Simulation summary

Within r2SCAN+rVV10//rev-vdW-DF2, an adlayer of CN on Al/Co-terminated CoAl(110) (0.91 nm² cell) (remark: not checked against measurements; the energy of spin polarization is rev-vdW-DF2's; the slab's lower magnetic state isn't used) is found to have a mean energy of formation per adspecies at a surface density of 6.6 nm⁻², relative to CH4(g), NH3(g) and H2(g) of 1.97 eV. Rh(111) bearing an acac adlayer (1.57 nm² cell, acac: acetylacetonate) was studied in RPBE//rev-vdW-DF2 (remark: not checked against measurements; lies above a mixture of thinner and denser layers in rev-vdW-DF2), where its mean energy of formation per adspecies at a surface density of 3.8 nm⁻², relative to CH4(g), H2O(g) and H2(g) equals 7.65 eV. an adlayer of acac on Sc/Si-terminated ScSi(010) (axes c < a < b) (1.16 nm² cell, acac: acetylacetonate) was studied in r2SCAN+rVV10//rev-vdW-DF2 (remark: not checked against measurements; the program warned about an electronic state; may be far too high, as forms that rebuild the surface were set aside), where its mean energy of formation per adspecies at a surface density of 4.3 nm⁻², relative to CH4(g), H2O(g) and H2(g) equals 3.49 eV. an adlayer of atomic H on Mo(110) (1.12 nm² cell) was studied in RPBE//rev-vdW-DF2, where its mean formation energy per adsorbate at 15.2 per nm², against H2(g) equals -0.53 eV and its mean formation energy per adsorbate at 16.9 per nm², against H2(g) equals -0.47 eV. Within RPBE//rev-vdW-DF2, surface-bound SiCl on the (111) facet of nickel (in-plane cell area 0.85 nm²) (remark: not checked against measurements) is found to have a mean energy of formation per adspecies at a surface density of 1.2 nm⁻², relative to SiH4(g), HCl(g) and H2(g) of -1.66 eV, a mean energy of formation per adspecies at a surface density of 3.5 nm⁻², relative to SiH4(g), HCl(g) and H2(g) of -1.62 eV, a mean energy of formation per adspecies at a surface density of 4.7 nm⁻², relative to SiH4(g), HCl(g) and H2(g) of -1.59 eV, a mean energy of formation per adspecies at a surface density of 5.9 nm⁻², relative to SiH4(g), HCl(g) and H2(g) of -1.58 eV, a mean energy of formation per adspecies at a surface density of 7.1 nm⁻², relative to SiH4(g), HCl(g) and H2(g) of -1.48 eV and a mean energy of formation per adspecies at a surface density of 8.3 nm⁻², relative to SiH4(g), HCl(g) and H2(g) of -1.41 eV. Within RPBE//rev-vdW-DF2, an adlayer of CN on Si/Ti-terminated Ti5Si3(0001) (1.44 nm² cell) (remark: not checked against measurements; the surface itself rearranges; at best metastable in rev-vdW-DF2; its magnetic state may differ from rev-vdW-DF2's) is found to have a mean energy of formation per adspecies at a surface density of 6.9 nm⁻², relative to CH4(g), NH3(g) and H2(g) of 2.46 eV and a mean energy of formation per adspecies at a surface density of 8.3 nm⁻², relative to CH4(g), NH3(g) and H2(g) of 2.58 eV. an adlayer of atomic Si on Co/Si-terminated CoSi2(110) (1.21 nm² cell) was studied in optB88-vdW//rev-vdW-DF2 (remark: not checked against measurements), where its integral formation energy per adsorbate at 0.8 nm⁻², SiH4(g)/H2(g) references equals -0.13 eV, its integral formation energy per adsorbate at 12.4 nm⁻², SiH4(g)/H2(g) references equals -0.23 eV and its integral formation energy per adsorbate at 14.8 nm⁻², SiH4(g)/H2(g) references equals -0.22 eV. Within RPBE//rev-vdW-DF2, an adlayer of SiH on Ni-terminated δ-Ni2Si(100) (axes b < a < c) (1.05 nm² cell) (remark: not checked against measurements; the surface itself rearranges) is found to have an integral formation energy per adsorbate at 13.4 nm⁻², SiH4(g)/H2(g) references of -0.22 eV and an integral formation energy per adsorbate at 15.3 nm⁻², SiH4(g)/H2(g) references of 0.01 eV. Within RPBE//rev-vdW-DF2, an adlayer of CoCp on Co/Si-terminated CoSi(100) (1.56 nm² cell) (remark: not checked against measurements; the program warned about an electronic state) is found to have an integral formation energy per adsorbate at 1.3 nm⁻², Co(s)/CH4(g)/H2(g) references of 5.77 eV and an integral formation energy per adsorbate at 4.5 nm⁻², Co(s)/CH4(g)/H2(g) references of 7.12 eV. atomic I overlayer on Si-terminated TiSi2(111), Strukturbericht type C54 (in-plane cell area 1.36 nm²) was studied in rev-vdW-DF2 (remark: not checked against measurements; the surface itself rearranges), where its mean formation energy per adsorbate at 6.6 per nm², against I2(g) equals -1.21 eV and its mean formation energy per adsorbate at 7.3 per nm², against I2(g) equals -1.14 eV. Within RPBE//rev-vdW-DF2, surface-bound BH on the (10-15) facet of ruthenium (in-plane cell area 1.35 nm²) is found to have an integral formation energy per adsorbate at 0.7 nm⁻², BH3(g)/H2(g) references of -1.88 eV, an integral formation energy per adsorbate at 3.0 nm⁻², BH3(g)/H2(g) references of -1.84 eV, an integral formation energy per adsorbate at 5.9 nm⁻², BH3(g)/H2(g) references of -1.76 eV, an integral formation energy per adsorbate at 11.8 nm⁻², BH3(g)/H2(g) references of -1.59 eV, an integral formation energy per adsorbate at 14.8 nm⁻², BH3(g)/H2(g) references of -1.55 eV and an integral formation energy per adsorbate at 17.7 nm⁻², BH3(g)/H2(g) references of -1.47 eV. an atomic iodine overlayer on the silicon-terminated (210) face of TiSi (unit cell with b < c < a) (in-plane cell area 0.97 nm²) was studied in optB88-vdW//rev-vdW-DF2 (remark: not checked against measurements; lies above a mixture of thinner and denser layers in rev-vdW-DF2), where its mean formation energy per adsorbate at 2.1 per nm², against I2(g) equals -1.61 eV. Within r2SCAN+rVV10//rev-vdW-DF2, the OH overlayer on tetragonal MoSi2(110) (mixed Mo/Si termination) (in-plane cell area 1.25 nm²) (remark: not checked against measurements) is found to have an integral formation energy per adsorbate at 0.8 nm⁻², H2O(g)/H2(g) references of -0.91 eV, an integral formation energy per adsorbate at 2.4 nm⁻², H2O(g)/H2(g) references of -0.80 eV and an integral formation energy per adsorbate at 5.6 nm⁻², H2O(g)/H2(g) references of -0.81 eV. an adlayer of IrCp on Ir(211) (in-plane cell area 1.82 nm²) was studied in optB88-vdW//rev-vdW-DF2 (remark: not checked against measurements), where its integral formation energy per adsorbate at 4.4 nm⁻², Ir(s)/CH4(g)/H2(g) references equals 5.07 eV. Within optB88-vdW//rev-vdW-DF2, an adlayer of atomic Si on Ni/Si-terminated NiSi(010) (axes b < a < c) (in-plane cell area 1.16 nm²) (remark: not checked against measurements) is found to have an integral formation energy per adsorbate at 0.9 nm⁻², SiH4(g)/H2(g) references of -0.34 eV, an integral formation energy per adsorbate at 3.5 nm⁻², SiH4(g)/H2(g) references of -0.35 eV, an integral formation energy per adsorbate at 6.9 nm⁻², SiH4(g)/H2(g) references of -0.36 eV and an integral formation energy per adsorbate at 13.9 nm⁻², SiH4(g)/H2(g) references of -0.25 eV. Within optB88-vdW//rev-vdW-DF2, Al(CH3) overlayer on RhAl(110) with both Al and Rh exposed (in-plane cell area 1.01 nm²) (remark: not checked against measurements) is found to have an integral formation energy per adsorbate at 1.0 nm⁻², Al(s)/CH4(g)/H2(g) references of -1.03 eV, an integral formation energy per adsorbate at 2.0 nm⁻², Al(s)/CH4(g)/H2(g) references of -1.05 eV, an integral formation energy per adsorbate at 4.0 nm⁻², Al(s)/CH4(g)/H2(g) references of -1.05 eV, an integral formation energy per adsorbate at 5.9 nm⁻², Al(s)/CH4(g)/H2(g) references of -0.98 eV, an integral formation energy per adsorbate at 6.9 nm⁻², Al(s)/CH4(g)/H2(g) references of -0.85 eV and an integral formation energy per adsorbate at 7.9 nm⁻², Al(s)/CH4(g)/H2(g) references of -0.75 eV.